With DFT-LDA, we obtain for the CaAl2Si2-type As2BaCd2 (10-11) surface [P-3m1] (6.9 Å film) (remark: doubtful: it includes the strain energy of another functional's geometry) a surface energy of 0.8 J/m2.

Calculations on a 2D sheet of ordered Mo0.5W0.5S2 [C2/m] (1 layer) with vdW-DF-C09 (remark: doubtful: it includes the strain energy of another functional's geometry) yield an energy of formation of -1.0 eV/atom.

With SevenNet-l3i5 (machine-learned potential), we obtain for MoW2 [C2/m] an energy of formation of 0.0 eV/atom.

Calculations on NbO4V [Pmma] with CHGNet 0.3.0 (machine-learned potential) (remark: doubtful: it relaxed to a cell whose proportions differ from the given one's by over 8%) yield a volume of 19 Å³/atom.

With DFT (PBE), we obtain for Al2AsSb [P-4m2] a volume of 27 Å³/atom.

With SevenNet-l3i5 (machine-learned potential), we obtain for ordered Ta0.5Nb0.5NBr [P3m1] (remark: doubtful: it includes the strain energy of another functional's geometry) an energy of mixing from NbNBr and TaNBr in the P3m1 structure of -9.737 meV/atom.

Calculations on the AgAlCdSc (110) surface [F-43m] (4.7 Å film) with DFT (PBEsol) yield a surface energy of 1.1 J/m2.

With PBE+D3, we obtain for a 2D sheet of ordered GaSe0.875S0.125 an ionization energy of 5.9 eV.